[PET-OMat-S (machine-learned potential)] CdTiO3 (space group Pna21), -0.75% biaxial strain in the (010) plane: strain energy E_s = 0.966 meV atom⁻¹, ⟨σ_∥⟩ (tension positive) = -1.786 GPa